Computed values

PBEsol gives TiNbCo₂Cu [No. 40] a volume per atom of 13.2 A^3/atom.

r2SCAN gives Ni₂ZrSnO₆ [No. 146] (FM) a largest on-site spin moment of 1.663 μB.

r2SCAN predicts that SrNiCuAu [No. 6] ((100) biaxial strain, ε = +0.5%) has a volume per atom of 21.0 A^3/atom.

SOGGA gives Nb3Pt2 [I4/mmm] a volume per atom of 16.5 A^3/atom.